Compound	Space group	Theory	Remark	Enthalpy of mixing ΔH_mix from the F4̄3m end members CdO and MgO [meV/atom]
MgCdO₂	P4̄m2, No. 115	DFT (LDA)	doubtful: it includes the strain energy of another functional's geometry	-1.937
MgCd₃O₄	P4̄3m, No. 215	DFT (LDA)	doubtful: it includes the strain energy of another functional's geometry	-5.173